Simulation summary

Calculations on tetragonal Ru-Rh compound RuRh8 in I4/mmm, no. 139 (pair: Rh Ru) with PET-MAD, in a cluster expansion on structures that the potential relaxed and DFT didn't yield a proportion of antisites at 1000 K predicted by a cluster expansion of machine learning interatomic potential energies of 88.9 % and an E_ord (MLIP-CE) of 8 meV atom⁻¹.
With PET-OMATPES, in a cluster expansion on structures that the potential relaxed and DFT didn't, we obtain for rhombohedral cobalt aluminum chromium oxide Co3Al3Cr2O12 in R3, no. 146 (pair: Al Cr) a proportion of antisites at 1000 K predicted by a cluster expansion of machine learning interatomic potential energies of 58.4 % and an E_ord (MLIP-CE) of 3 meV atom⁻¹.
With PET-OMATPES, in a cluster expansion on structures that the potential relaxed and DFT didn't, we obtain for Mn3FeGeAs in Pmm2 (pair: As Ge) a proportion of antisites at 1000 K predicted by a cluster expansion of machine learning interatomic potential energies of 50 % and an E_ord (MLIP-CE) of 0.0 meV atom⁻¹.
Calculations on monoclinic BaSi3P2Se4 in C2, no. 5 (pair: P Se) with PET-MAD, in a cluster expansion on structures that the potential relaxed and DFT didn't yield a proportion of antisites at 1000 K predicted by a cluster expansion of machine learning interatomic potential energies of 0.1 % and an E_ord (MLIP-CE) of 209 meV atom⁻¹.
With PET-OMATPES, in a cluster expansion on structures that the potential relaxed and DFT didn't, we obtain for trigonal LiCo(CO3)2 in P-31c, no. 163 (pair: Co Li) a proportion of antisites at 1000 K predicted by a cluster expansion of machine learning interatomic potential energies of 0.0 % and an E_ord (MLIP-CE) of 78 meV atom⁻¹.
Calculations on orthorhombic LuFeO3 in Pnma (pair: Fe Lu) with PET-OMATPES, in a cluster expansion on structures that the potential relaxed and DFT didn't yield a proportion of antisites at 1000 K predicted by a cluster expansion of machine learning interatomic potential energies of 0.0 % and an E_ord (MLIP-CE) of 97 meV atom⁻¹.
With PET-OMATPES, in a cluster expansion on structures that the potential relaxed and DFT didn't, we obtain for Heusler Co2MnSi in Fm-3m, no. 225 (pair: Co Mn) a proportion of antisites at 1000 K predicted by a cluster expansion of machine learning interatomic potential energies of 0.0 % and an E_ord (MLIP-CE) of 228 meV atom⁻¹.